Within PBEsol, Sn2GeSiO6 in R3 is found to have an average volume per atom of 14.1 Å^3/atom.